| crystal | space group | measured | theory | remark | result |
|---|---|---|---|---|---|
| monoclinic HfO₂(11-1) with an Au(100) overlayer | - | Au on HfO2: Schottky barrier for electrons = 3.7 eV (film, internal photoemission) | r2SCAN+rVV10 with HSE06 band edges | this method failed a lab check: a barrier's change between two metals on one substrate | electron Schottky barrier 2.45 eV; hole Schottky barrier 3.22 eV |
| Ta₂GaC(0001) on a GaF₃(0001) substrate, fit 2 | - | - | r2SCAN+rVV10 | this method failed a lab check: work of separation | interface separation energy 2.78 J m-2 |
| P21/m TaS3(10-2) on P42/mnm SnO2(110), fit 2 | - | - | r2SCAN+rVV10 with HSE06 band edges | this method failed a lab check: a barrier's change between two metals on one substrate | electron Schottky barrier -0.0168 eV; hole Schottky barrier 2.87 eV |
| Al(111)/YAlO₃(001) (orthorhombic perovskite structure) interface | - | - | r2SCAN+rVV10 | this method failed a lab check: a work of adhesion's change between two substrates | work of interfacial separation per unit area 1.29 J m-2; min(W_sep, 2γ_metal) 1.29 J m-2; equilibrium wetting angle θ_eq 75.3 degrees |
| Ag₂SO₄(011)/Ge(110) heterostructure | - | - | r2SCAN+rVV10 with HSE06 band edges | - | VBO (Ag₂SO₄ relative to Ge) -2.18 eV; CBO (Ag₂SO₄ relative to Ge) 0.314 eV |
| Au(100) on an IrP₃(100) substrate | - | - | r2SCAN+rVV10 | - | smallest cross-interface atomic separation 2.34 Å; interface dipole -0.281 eV |
| Pnma SrZrO3(010) on Cmc21 Sr2Nb2O7(010), fit 2 | - | - | r2SCAN+rVV10 | - | interface separation energy 1.16 J m-2; smallest cross-interface atomic separation 2.27 Å; interface dipole -0.0651 eV |
| In0.5Al0.1875Ga0.3125As/In0.875Ga0.125As0.125P0.875 on InP(001) | - | - | HSE06 + SOC | - | CBO (In₀.₈₇₅Ga₀.₁₂₅As₀.₁₂₅P₀.₈₇₅ relative to In₀.₅Al₀.₁₈₇₅Ga₀.₃₁₂₅As) 0.0602 eV; VBO (In₀.₅Al₀.₁₈₇₅Ga₀.₃₁₂₅As relative to In₀.₈₇₅Ga₀.₁₂₅As₀.₁₂₅P₀.₈₇₅) 0.248 eV; calculated band gap E_g of In₀.₅Al₀.₁₈₇₅Ga₀.₃₁₂₅As 0.931 eV; calculated band gap E_g of In₀.₈₇₅Ga₀.₁₂₅As₀.₁₂₅P₀.₈₇₅ 1.24 eV |
| MgPd₁₁P₂ (102) | P4/mmm | - | r2SCAN | - | surface energy per unit area 1.54 J m-2 |
| AgCu₂PS₄(010) with a FeAl₆(001) overlayer | - | - | r2SCAN+rVV10 with HSE06 band edges | this method failed a lab check: a barrier's change between two metals on one substrate | electron Schottky barrier 1.90 eV; hole Schottky barrier 0.595 eV |
| V(110) on Y2SiO5(001) (X2 oxyorthosilicate structure) | - | - | r2SCAN+rVV10 | this method failed a lab check: a work of adhesion's change between two substrates | work of interfacial separation per unit area 1.64 J m-2; min(W_sep, 2γ_metal) 1.64 J m-2; equilibrium wetting angle θ_eq 116 degrees |
| Pm-3m Ti3AlN(110) on R-3c GaF3(10-14) | - | - | r2SCAN+rVV10 | - | smallest cross-interface atomic separation 1.95 Å; interface dipole -3.50 eV |
| MgB₂C₂ | Cmce | - | r2SCAN | - | heat of formation -0.23 eV/atom |
| BaCl₂(100)/PbCl₂(100) heterostructure, fit 2 | - | - | r2SCAN+rVV10 with HSE06 band edges | - | VBO (BaCl₂ relative to PbCl₂) -0.620 eV; CBO (BaCl₂ relative to PbCl₂) 1.37 eV |
| KNbO₃–SrTi₀.₂₅Zr₀.₇₅O₃ heterointerface, pseudomorphic on KTa₀.₅Nb₀.₅O₃(001) | - | - | a dielectric-dependent hybrid + SOC | this method failed a lab check: barrier for electrons | CBO (SrTi0.25Zr0.75O3 relative to KNbO3) 1.71 eV |
| Os(0001) on Y2SiO5(−111) (X2 oxyorthosilicate structure) | - | - | r2SCAN+rVV10 | - | separation between the metal and substrate slabs 2.13 Å |
| BaTiO₃ on 4H-SiC | - | - | r2SCAN | a learned potential made the glass | insulator density 4.27 g/cm3; optical permittivity of the dielectric 3.42 |
| P42/mnm IrO2(100) on Pm-3m BaZrO3(100), fit 2 | - | - | r2SCAN+rVV10 with HSE06 band edges | this method failed a lab check: a barrier's change between two metals on one substrate | electron Schottky barrier 2.89 eV; hole Schottky barrier 1.79 eV |
| SiO₂(001) (P4₁2₁2) on a Ge₄As₂Te₇(0001) substrate | - | - | r2SCAN+rVV10 | - | interface separation energy 0.780 J m-2; smallest cross-interface atomic separation 2.27 Å; interface dipole 2.64 eV |
| 2D heterostructure MoO₃/PbI₂ | - | - | r2SCAN+rVV10 with HSE06 band edges | unreliable, as it has next to no gap; this method failed a lab check: barrier for holes | VBO (PbI₂ relative to MoO₃) 2.36 eV |
| YPaC3 | P4/nmm | - | r2SCAN | - | cell volume per atom 15.2 Å³/atom |
| 2D heterostructure HfSSe/MoTe₂ | - | - | HSE06 with r2SCAN's spin-orbit shift | - | calculated band gap E_g of MoTe₂ 1.37 eV; calculated band gap E_g of HfSSe 1.41 eV |
| hexagonal Si₃N₄(10-10) with a Ti(0001) overlayer | - | - | r2SCAN+rVV10 with HSE06 band edges | this method failed a lab check: a barrier's change between two metals on one substrate | electron Schottky barrier 2.79 eV; hole Schottky barrier 3.00 eV |
| LaSc₂₆Bi₁₃ | Amm2 | - | r2SCAN | - | r2SCAN-calculated adhesion work W_adh at the interface with MgO(001) 0.54 J m-2 |